First-principles data

Crystal; Space group; System; Functional; Remark; Result
cubic double perovskite Ba2NbO6Y; -; -; DFT (PBEsol); doubtful; reciprocal of the direction-averaged inverse hole effective mass 1.407 m_e
hexagonal BiGaITl; P6_3mc, hexagonal; -; PET-OMAD-S (machine-learned potential); -; cell volume per atom 36 A^3/atom
orthorhombic Cu4FeMn2Pt; Pmm2, orthorhombic; -; MACE-MPA-0 (machine-learned potential); without LO-TO splitting; top zone-centre optical mode 238 cm^-1
monoclinic LaLu2O6Y; Pm, monoclinic; under uniaxial strain of -1% in the [100] direction; DFT (PBEsol); doubtful; reciprocal of the direction-averaged inverse hole effective mass 1.095 m_e